DFT results

At the PBE level, orthorhombic TiNiSi shows a formation energy of -0.84 eV per atom. According to PBE, RuCo3GeSi3 in R3 (+1.6% uniaxial strain along [11-20], other dimensions held) has a mean distance to the nearest neighbour of 2.349 Å, a shortest distance from Ru to its first shell of neighbours of 2.424 Å and a longest distance from Ru to its first shell of neighbours of 2.891 Å.